Q: What does r2SCAN meta-GGA give for tetragonal MgHg2CoTe4 (I-42m, tetragonal)?
A: The largest atom-resolved magnetic moment is 2.33 Bohr magnetons, the J_s is 0.00 T and the E(lowest non-FM order) − E(FM) is -24 meV per magnetic atom.

Task: estimate the r2SCAN+U result for tetragonal Ni2O(SO4) (I41/amd, tetragonal).
Answer: largest atom-resolved magnetic moment 1.69 Bohr magnetons, J_s 0.00 T and E(lowest non-FM order) − E(FM) -2 meV per magnetic atom

Task: estimate the r2SCAN meta-GGA result for cubic LiCuFe3Se4 (P-43m, cubic) (remark: the magnetic order is undecided).
Answer: largest atom-resolved magnetic moment 3.29 Bohr magnetons and J_s 0.24 T

Task: estimate the r2SCAN+rVV10 result for trigonal Bi2CrS4 (P3, trigonal) (remark: the magnetic order is undecided).
Answer: largest atom-resolved magnetic moment 2.76 Bohr magnetons, J_s 0.00 T, abs((N_↑ − N_↓)/(N_↑ + N_↓)) at E_F 3 % and E(lowest non-FM order) − E(FM) -2 meV per magnetic atom

Q: What does r2SCAN meta-GGA give for LiMn2Pd3 (Pmmm)?
A: The largest atom-resolved magnetic moment is 4.13 Bohr magnetons, the J_s is 0.00 T, the abs((N_↑ − N_↓)/(N_↑ + N_↓)) at E_F is 0.00 % and the E(lowest non-FM order) − E(FM) is -77 meV per magnetic atom.

Q: What does r2SCAN+U give for monoclinic Ga3VO6 (Cm, monoclinic)?
A: The largest atom-resolved magnetic moment is 1.51 Bohr magnetons, the J_s is 0.00 T and the E(lowest non-FM order) − E(FM) is -19 meV per magnetic atom.

Task: estimate the r2SCAN+rVV10 result for trigonal NiTiB6N6F6 (P312, trigonal) (remark: the magnetic order is undecided).
Answer: largest atom-resolved magnetic moment 1.72 Bohr magnetons, J_s 0.11 T and E(lowest non-FM order) − E(FM) 0.0 meV per magnetic atom

Task: estimate the r2SCAN+U+rVV10 result for trigonal Co2B6O9ClF2(NO3) (P3, trigonal) (remark: the magnetic order is undecided).
Answer: largest atom-resolved magnetic moment 2.65 Bohr magnetons, J_s 0.28 T and E(lowest non-FM order) − E(FM) 0.0 meV per magnetic atom

Q: What does r2SCAN meta-GGA give for Nb4Fe4Ge3Si4 (I4/mmm)?
A: The largest atom-resolved magnetic moment is 1.82 Bohr magnetons, the J_s is 0.00 T, the abs((N_↑ − N_↓)/(N_↑ + N_↓)) at E_F is 0.00 % and the E(lowest non-FM order) − E(FM) is -40.2 meV per magnetic atom.

Q: What does r2SCAN meta-GGA give for orthorhombic BaMnSc2S5 (Pnnm, orthorhombic)?
A: The largest atom-resolved magnetic moment is 4.17 Bohr magnetons, the J_s is 0.00 T and the E(lowest non-FM order) − E(FM) is -49 meV per magnetic atom.

Q: What does r2SCAN+U give for orthorhombic NiIr2O5 (Pnma, orthorhombic)?
A: The largest atom-resolved magnetic moment is 1.58 Bohr magnetons, the J_s is 0.00 T, the abs((N_↑ − N_↓)/(N_↑ + N_↓)) at E_F is 0.00 % and the E(lowest non-FM order) − E(FM) is -6.1 meV per magnetic atom.

Q: What does r2SCAN meta-GGA give for cubic Mg6TcO8 (Fm-3m, cubic)?
A: The largest atom-resolved magnetic moment is 1.71 Bohr magnetons, the J_s is 0.00 T and the E(lowest non-FM order) − E(FM) is -10 meV per magnetic atom.

Task: estimate the r2SCAN+rVV10 result for V3PdSb3 (P-1).
Answer: largest atom-resolved magnetic moment 1.95 Bohr magnetons, J_s 0.00 T and abs((N_↑ − N_↓)/(N_↑ + N_↓)) at E_F 0.00 %

Q: What does r2SCAN meta-GGA give for orthorhombic Co2Ni3In (Cmmm, orthorhombic) (remark: the magnetic order is undecided)?
A: The largest atom-resolved magnetic moment is 1.95 Bohr magnetons, the J_s is 0.82 T and the abs((N_↑ − N_↓)/(N_↑ + N_↓)) at E_F is 48 %.

Q: What does r2SCAN+U give for orthorhombic SrCoO2 (Fdd2, orthorhombic)?
A: The largest atom-resolved magnetic moment is 2.48 Bohr magnetons, the J_s is 0.00 T and the E(lowest non-FM order) − E(FM) is -10.5 meV per magnetic atom.

Q: What does r2SCAN meta-GGA give for monoclinic Cr6C (C2/m, monoclinic)?
A: The largest atom-resolved magnetic moment is 2.78 Bohr magnetons, the J_s is 0.27 T and the abs((N_↑ − N_↓)/(N_↑ + N_↓)) at E_F is 44 %.

Task: estimate the r2SCAN meta-GGA result for monoclinic MnPdGe2 (C2/m, monoclinic) (remark: the magnetic order is undecided).
Answer: largest atom-resolved magnetic moment 3.45 Bohr magnetons, J_s 0.58 T and abs((N_↑ − N_↓)/(N_↑ + N_↓)) at E_F 7 %

Q: What does r2SCAN meta-GGA give for orthorhombic Cr3SnC (Cmcm, orthorhombic)?
A: The largest atom-resolved magnetic moment is 2.39 Bohr magnetons, the J_s is 0.00 T, the abs((N_↑ − N_↓)/(N_↑ + N_↓)) at E_F is 0.00 % and the E(lowest non-FM order) − E(FM) is -146.4 meV per magnetic atom.

Q: What does r2SCAN meta-GGA give for tetragonal Ba5CAs2 (I4/m, tetragonal)?
A: The largest atom-resolved magnetic moment is 0.02 Bohr magnetons, the J_s is 0.01 T and the abs((N_↑ − N_↓)/(N_↑ + N_↓)) at E_F is 18 %.

Q: What does r2SCAN meta-GGA give for orthorhombic La2Fe3Sn5 (Pmma, orthorhombic) (remark: the magnetic order is undecided)?
A: The largest atom-resolved magnetic moment is 2.93 Bohr magnetons, the J_s is 0.40 T, the abs((N_↑ − N_↓)/(N_↑ + N_↓)) at E_F is 14 % and the E(lowest non-FM order) − E(FM) is 1 meV per magnetic atom.

Task: estimate the r2SCAN meta-GGA result for tetragonal BaHf5Sn3 (I4/mmm, tetragonal) (remark: the magnetic order is undecided).
Answer: largest atom-resolved magnetic moment 0.33 Bohr magnetons, J_s 0.09 T, abs((N_↑ − N_↓)/(N_↑ + N_↓)) at E_F 4 % and E(lowest non-FM order) − E(FM) 0.0 meV per magnetic atom

Task: estimate the r2SCAN meta-GGA result for monoclinic Ti3OsIr (C2/m, monoclinic).
Answer: largest atom-resolved magnetic moment 1.00 Bohr magnetons, J_s 0.00 T, abs((N_↑ − N_↓)/(N_↑ + N_↓)) at E_F 0.00 % and E(lowest non-FM order) − E(FM) -31 meV per magnetic atom

Task: estimate the r2SCAN+rVV10 result for Gd2IrO5 (P4/ncc) (remark: the magnetic order is undecided).
Answer: largest atom-resolved magnetic moment 6.83 Bohr magnetons, J_s 1.32 T, abs((N_↑ − N_↓)/(N_↑ + N_↓)) at E_F 89 % and E(lowest non-FM order) − E(FM) -8 meV per magnetic atom

Q: What does r2SCAN meta-GGA give for Heusler Co2ZrSn (Fm-3m)?
A: The largest atom-resolved magnetic moment is 1.25 Bohr magnetons, the J_s is 0.38 T, the abs((N_↑ − N_↓)/(N_↑ + N_↓)) at E_F is 100 % and the E(lowest non-FM order) − E(FM) is 119 meV per magnetic atom.
As measured, it has a saturation moment per atom of 0.378 μB (L2_1).